[HSE] BaRh2Si2 (space group P2_1/c, No. 14), r2SCAN-optimized geometry with lattice parameters b < c < a: ⟨v_F⟩ = 4.48 ×10⁵ m/s
[HSE] amorphous In-Ga-Zn oxide (In:Ga:Zn = 1:2:1), O vacancy (charge +1; the missing O was bonded to 2 In, 1 Ga and 1 Zn; nearest metals Zn at 2.1 Å, In at 2.2 Å, In at 2.3 Å, Ga at 2.5 Å and In at 3.3 Å) (remark: not checked against measurements; a learned potential made the glass): ΔE vs. the mean of the q+1 and q−1 charge states (state q never stable if ΔE > 0) = 0.11 eV
[B2GP-PLYP-D3(BJ)//ωB97X-D3(BJ)] MgH + H channel of gas-phase MgH2 dissociation (remark: not checked against measurements): bond dissociation energy (BDE) at 0 K = 2.87 eV
[r2SCAN+rVV10] SrTiO3 (perovskite), (111) film at +1% biaxial strain, space group Cc, pseudocubic axes a ≤ b ≤ c (remark: not checked against measurements; from finite fields, so perhaps 2-3% low): optical dielectric constant along the a axis = 5.42, b-axis optical permittivity = 5.46, cc component of the high-frequency dielectric tensor ε_∞ = 5.42
[ωB97M-V//ωB97X-D3(BJ)] gaseous CMe2, name: dimethylcarbon (remark: a ground state's spin is unsure): singlet-to-triplet electronic energy change = 0.20 eV
[r2SCAN+rVV10] SiH3Cl adsorbed on bare Ir(111), coverage 0.98 per nm², reacted: split into SiCl (on Ir) and 3 × H (on Ir), 3 Si-H bonds opened: shortest interfacial Si-Ir bond, adsorbate Si to substrate Ir = 2.27 Å, shortest interfacial H-Ir bond, adsorbate H to substrate Ir = 1.59 Å
[HSE06-D3(BJ)//r2SCAN+rVV10] NH2/NH-terminated amorphous Si3N4 (4.3 NH2/nm², 4.3 NH/nm²), Mo(CO)6 adsorbed on a full inhibitor layer of HCOOH (bound by HCOOH + NH2* → CHO2* + NH3; 4.3 per nm²), A = 1.16 nm² per cell (remark: not checked against measurements; one patch of a glass that a learned potential made; the slab has a lower form): molecular ΔE_ads (negative for binding) = -0.63 eV
[DD-RSH-CAM] monoclinic HfO2 (space group P21/c), Re on Hf's site (remark: spin-orbit coupling matters here, and is left out; less sure for a partly filled d or f shell): (2+/3+) triple donor level above the valence band = 1.65 eV, (2+/3+) triple donor level below the conduction band = 5.13 eV, (+/2+) double donor level above the valence band = 2.27 eV, (+/2+) double donor level below the conduction band = 4.52 eV, (0/+) donor level above the valence band = 3.37 eV, (0/+) donor level below the conduction band = 3.41 eV
[rev-vdW-DF2] bilayer of MoSSe (S-Mo-Se from the bottom) on WSe2 midway between AbA BcB and AbA CaC stacking, stacking listed bottom to top, anions in uppercase, layers strained to a common in-plane lattice constant (remark: not checked against measurements; sensitive to the choice of valence shells): relative energy with respect to AbA BcB stacking = 21.87 meV per unit cell, interlayer spacing d (between the facing atomic planes) = 3.189 Å
[RPBE on rescaled r2SCAN geometries] copper (space group Fm-3m, No. 225), interstitial-substitutional O-S pair (S on the Cu site), 108-site cell, 3.19 Å separation, no common host neighbours, O with 6 Cu neighbours (remark: not checked against measurements): E_bind (> 0 attractive, < 0 repulsive) = 0.218 eV
[r²SCAN] Si2N2O (space group Cmc21), vacancy of O next to a vacancy of O, charge 0 (remark: the vacancy's electrons may be shared out unevenly): Si Bader charge (mean of 2 atoms, 1.8 Å from defect centre) = 2.29 e, N Bader charge (mean of 2 atoms, 2.0 Å from defect centre) = -2.29 e, Si Bader charge (mean of 2 atoms, 2.1 Å from defect centre) = 2.29 e, N Bader charge (mean of 2 atoms, 2.6 Å from defect centre) = -2.30 e, Bader charge of one N atom 3.1 Å from the defect center = -2.30 e, Bader charge of one N atom 3.2 Å from the defect center = -2.30 e
[HSE06 on r2SCAN geometries] a-InGaZnO4, In atom (bonded to 6 O; 3.56 Å from the defect) at an O vacancy (charge 0; the missing O was bonded to 1 In, 1 Ga and 2 Zn; nearest metals In at 1.7 Å, Ga at 1.7 Å, Zn at 2.4 Å, Zn at 2.8 Å and In at 3.6 Å) (remark: such values missed their lab check, which had only other elements; a learned potential made the glass): nuclear quadrupole interaction constant C_Q(¹¹⁵In) = -143 MHz
[transition-state theory on rev-vdW-DF2//r2SCAN+rVV10 (no better than guessing on published processes)] bare TiN(100) versus methylated amorphous SiO2 (a model of SiOCH), with 2.8 Si-CH3 and 1.4 OH per nm², initial uptake of bis(ethylcyclopentadienyl)ruthenium after the inhibitor butylphosphonic acid (100 Pa; a layer with a one-molecule gap in each cell wherever it stays, which leaves SiOCH with none), precursor pressure of 10 Pa (remark: this method missed its lab check on sticking probabilities; first steps on ideal surfaces, not a film's selectivity; one patch of a glass that a learned potential made; the slab may have a lower form; this approach missed its lab check on selectivity; uptake on SiOCH may be too high; uptake on TiN(100) may be too low): log10 of the uptake rate on TiN(100) over that on SiOCH at 250 °C = -47.5, log10 of the uptake rate on TiN(100) over that on SiOCH at 350 °C = -40.5
[GGA-PBEsol] wurtzite GaN with 18.8% Mg on the cation sublattice compensated by V_N on 6.25% of N sites, σ = 0, monodomain, single SQS configuration, Ga39Mg9N45 (remark: not checked against measurements): C11 = 249 GPa, C12 = 104 GPa, C13 = 80 GPa, C33 = 279 GPa, C44 = 68 GPa
[r2SCAN on r2SCAN+rVV10 geometries] 2H-phase MoS2 (P63/mmc) with 4.17% Ta-for-Mo substitution (dopant concentration 7.7×10²⁰ cm⁻³), layered crystal in bulk form, ordered neutral dopants, lattice vectors from the r2SCAN+rVV10-relaxed undoped crystal (remark: not checked against measurements): SOC correction to E_V − E_F in a rigid-band model of the pristine host at equal hole density = 0.000 eV
[r²SCAN] a Si dangling bond (backed by two Ge and one O) near the interface of HfO2/SiO2 on Si0.75Ge0.25(001) strained to Si, 0.4 Å into the Si0.75Ge0.25 from interface 4, the lower (001) face of Si0.75Ge0.25 against SiO2, total charge +1, reaction: Si-H → bare Si + H in a nearby bond (remark: one path at one site in one model; the bonds that change differ from those named; the same calculation in HSE06 missed its lab check): back-reaction barrier, E_b,rev = 1.08 eV
[rev-vdW-DF2] clean Ru(0001), band of the symmetric C-H stretch of CH3 bonded to O (one mode per cell) at the reacting site before the step OMe* + H* → MeOH (earlier: MeOH dissociates at a bond to H), in-plane cell area of 1.0 nm² (remark: such values missed their lab check in r2SCAN+rVV10): harmonic frequency ω = 2921 cm-1
[HSE] wurtzite aluminum nitride (space group P6_3mc, No. 186), Se on the N site (remark: a less sure level; may be too shallow; the host's gap may be too narrow; this method missed its lab check): (0/+) donor level above the valence band = 5.23 eV, (0/+) donor level below the conduction band = 0.37 eV
[r²SCAN] wz-AlN with a cation-site Gd concentration of 16.7%, (0001) film, ε_xx = ε_yy = +3%, single SQS cell (Al40Gd8N48) (remark: the same calculation in HSE06 missed its lab check; 4f levels left out): theoretical bandgap (counting any defect levels) = 3.49 eV
[ωB97M-V/SMD//B3LYP-D4] aqueous cleavage of the Ge-S bond of Ge(OH)3-SGeH3 (a cluster model of sulfur-passivated germanium) by HCl, 3 extra explicit H2O, [preassociated etchant] = 1 M, associative mechanism (remark: this method missed its lab check): electronic part (gas phase) of the Gibbs activation barrier at 25 °C = -79.9 kJ/mol, solvation part of ΔG_act (continuum model, T = 25 °C) = 101.9 kJ/mol, ZPE part of the Gibbs barrier (25 °C) = -0.2 kJ/mol, thermal enthalpy part of the Gibbs energy barrier at 25 °C = 1.9 kJ/mol, entropic component of the activation free energy (−TΔS, 25 °C) = 50.8 kJ/mol
[LAK on r2SCAN geometries] amorphous In-Ga-Zn oxide (In:Ga:Zn = 1:1:4), O atom (bonded to 1 In, 1 Ga and 2 Zn; 3.61 Å from the defect) at interstitial H (charge -1; as H on metal; nearest metals Zn at 1.6 Å, Zn at 1.7 Å, Zn at 2.9 Å, Ga at 3.2 Å and In at 3.5 Å) (remark: such values missed their lab check; a learned potential made the glass; usually not the lowest form at this charge; includes a lasting rearrangement of the glass): ¹⁷O quadrupole coupling constant (C_Q) = 2.29 MHz
[r2SCAN-D4//PBE0-D3(BJ)] gas-phase reaction P(OiPr)3 → P(OiPr)2 + OiPr (remark: not checked against measurements): BDE at 298 K = 364.0 kJ/mol
[r²SCAN] 4H-SiC (P63mc) with a substitutional Ga concentration of 3.0×10²¹/cm³ (6.25% of Si lattice sites), ordered neutral h-site dopants, 4 C neighbors, undoped-host lattice (r2SCAN), site sym. 3m, w/o SOC (remark: not checked against measurements; another form is close in energy, and other methods may prefer it; its carriers are neither clearly free nor bound): ΔE_C on doping, lowest sublevel of the split edge = 0.042 eV, spectral weight of the lowest level formed by splitting of the conduction band edge E_c = 24 %, ΔE_C on doping, 2nd-lowest sublevel of the split edge = 0.127 eV, spectral weight of the second-lowest level of the split conduction band edge = 40 %, 3rd-lowest CBM sublevel shift (doped minus undoped) = 0.408 eV, spectral weight of the third-lowest level into which the conduction band edge splits = 24 %
[r²SCAN] diamond-cubic germanium (space group Fd-3m, No. 227), substitutional O, experimental lattice constants, q = -2 (remark: such values missed their lab check; one k-point can split like atoms by about 0.3 eV): initial-state E_B(defective) − E_B(pristine) for Ge 2p, averaged over 2 atoms 2.0 Å from the defect center = 0.03 eV, initial-state ΔBE(Ge 2p) vs. defect-free crystal (single atom at r = 2.4 Å from defect center) = -0.95 eV, initial-state ΔBE(Ge 2p) vs. defect-free crystal (single atom at r = 2.5 Å from defect center) = -1.08 eV, initial-state E_B(defective) − E_B(pristine) for Ge 2p, averaged over 2 atoms 3.6 Å from the defect center = -0.42 eV, initial-state E_B(defective) − E_B(pristine) for Ge 2p, averaged over 2 atoms 3.7 Å from the defect center = -0.39 eV, germanium 2p initial-state core-level shift (CLS) in binding energy with respect to the pristine crystal, for the one atom with the lower value among 2 inequivalent types 3.8 Å from the center of the defect = -0.51 eV